First-principles data

With PBEsol, we obtain for NaLi2BiBr6 [R-3] (+0.75% biaxial strain in the (0001) plane) a lowest optical phonon at the zone centre (negative if imaginary) of 48.18 cm⁻¹, a mean electronic relative permittivity of 3.801, a long-wavelength refractive index (mean over directions) of 1.950 and a birefringence (extraordinary less ordinary index) of -0.225.
Calculations on rhombohedral MgLu2SnO6 [#148] with r2SCAN+D3(BJ) yield a lowest optical phonon at the zone centre (negative if imaginary) of 119.2 cm⁻¹, a mean electronic relative permittivity of 3.766, a long-wavelength refractive index (mean over directions) of 1.941 and a birefringence (extraordinary less ordinary index) of -0.014.
With r²SCAN, we obtain for tetragonal EuAs2O4I [#123] a lowest optical phonon at the zone centre (negative if imaginary) of -264.0 cm⁻¹.
With LDA, we obtain for cubic TiPt2In [#225] (on the lattice of TiNi2In) a lowest optical phonon at the zone centre (negative if imaginary) of 108.3 cm⁻¹.
Calculations on cubic IrPS [#198] with r²SCAN yield a lowest optical phonon at the zone centre (negative if imaginary) of 139.2 cm⁻¹.
Calculations on orthorhombic InAl6P7 [#44] with MACE-MPA-0 (machine-learned potential) yield a lowest optical phonon at the zone centre (negative if imaginary) of 63.50 cm⁻¹.
With PET-OMat-S (machine-learned potential), we obtain for rhombohedral Ba2CuAu [#160] a lowest optical phonon at the zone centre (negative if imaginary) of 50.31 cm⁻¹.
Calculations on orthorhombic Hf2AlSi2 [#71] (+1.6% biaxial strain in the (010) plane, other dimensions held) with r²SCAN yield a lowest optical phonon at the zone centre (negative if imaginary) of 89.48 cm⁻¹.